- Co₆TiMgC₂ (P4/mmm, no. 123), +1% uniaxial strain along [100]: PBEsol volume 10.3 Å³ per atom
- Sn₂Cu₃Ni₃ (Pm, no. 6), +3% biaxial strain in the (001) plane: PET-OMat-S (machine-learned potential) volume 14.1 Å³ per atom
- Cu₂ScLiO₄ (P4/mmm, no. 123): PET-OMat-S (machine-learned potential) volume 10.4 Å³ per atom
- AlGa₅N₆ (P3m1, no. 156), -3.6% biaxial strain in the (10-10) plane: SevenNet-0 (machine-learned potential) volume 11.0 Å³ per atom